Computed values

Ga2InN3 (space group P3m1), +3% (0001) biaxial strain by DFT-LDA => reciprocal of the direction-averaged inverse hole effective mass 0.281 m0
CdMg3O8Zn4 (space group Pm), +1.5% shear, axes [001] and [010] by DFT (PBE) => reciprocal of the direction-averaged inverse hole effective mass 0.713 m0, strain energy 0.355 meV atom⁻¹, shear stress 0.581 GPa
beta-silicon nitride (space group P6_3/m), +4.5% shear, axes [11-20] and [1-100] by GLLB-SC => reciprocal of the direction-averaged inverse hole effective mass 1.243 m0
Br5Cl3HfTi (space group P1) by PBE+D3(BJ) (remark: doubtful) => reciprocal of the direction-averaged inverse hole effective mass 1.554 m0
MoSSe (space group P-6m2), +1.2% biaxial strain in the (0001) plane by DFT-LDA => reciprocal of the direction-averaged inverse hole effective mass 0.706 m0
Cl2F2Ti (space group Cmmm), -0.5% (010) biaxial strain by r2SCAN+D3(BJ) (remark: doubtful) => reciprocal of the direction-averaged inverse hole effective mass 1.506 m0
GaLiMo2O8 (space group P-1), -2.4% (010) biaxial strain by DFT (PBEsol) (remark: doubtful: two programs disagree under PBEsol) => reciprocal of the direction-averaged inverse hole effective mass 5.133 m0
C7GeSi4 (space group P-6), +0.75% shear, axes [11-20] and [1-100] by PBE+D3 (remark: doubtful: the gap is so narrow that the bands may be inverted) => reciprocal of the direction-averaged inverse hole effective mass 0.122 m0